First-principles data

CH3CH2C(O)CCHC* → CH3CHC(O)CCHC* + H* on Mo(110) was studied in harmonic transition-state theory on RPBE//rev-vdW-DF2, where its log₁₀ of the forward rate constant kf (s⁻¹) at 200 °C equals 5.2, its log₁₀ of the forward rate constant kf (s⁻¹) at 300 °C equals 6.5, its log₁₀ of the forward rate constant kf (s⁻¹) at 400 °C equals 7.4 and its log10 of the reverse rate constant in s⁻¹ at 300 °C, per site at unit coverages equals 5.8.
Within harmonic transition-state theory on r2SCAN+rVV10//rev-vdW-DF2, the reaction CH2CO* + O* → CHCO* + OH* on Ru(10-11) (remark: the same calculation in rev-vdW-DF2 missed its lab check on barriers) is found to have a log10 of the forward rate constant in s⁻¹ at 200 °C, per site at unit coverages of -1.0, a log10 of the forward rate constant in s⁻¹ at 300 °C, per site at unit coverages of 1.5, a log10 of the forward rate constant in s⁻¹ at 400 °C, per site at unit coverages of 3.3 and a log10 of the reverse rate constant in s⁻¹ at 300 °C, per site at unit coverages of 2.8.